silicon substituted on an Mo site at the coincidence interface of tetragonal MoSi2(110) with O-terminated low (α) quartz SiO2(0001), antisite areal density 1/1.59 nm⁻², 9:7 coincidence-site supercell, twisted by 19°, with 4.4% and 4% strain on SiO2 / r2SCAN meta-GGA (remark: not checked against measurements; an idealized interface, with no sites tried inside the SiO2; the partner has distorted; the conductor would break within itself first; the fracture surfaces are metastable; the bare oxygen-rich face may have a lower form) / surface segregation energy E_seg^surf relative to the antisite in bulk MoSi2, antisite on the MoSi2 fracture surface (negative if bound): -7.09 eV
Cu_Si substitution at the coincidence-site-lattice interface between tetragonal MoSi2(110) and bcc Ta(110), A = 1.06 nm² per solute, coincidence lattice of 3:7 surface meshes, azimuthal rotation 24.7°, Ta strained by 1.4% and -3.1% / r2SCAN meta-GGA (remark: not checked against measurements; an idealized interface, with no sites tried inside the Ta; the conductor would break within itself first) / free-surface segregation energy (substitutional, bulk MoSi2 reference, solute on the MoSi2 fracture face, negative = binding): -0.92 eV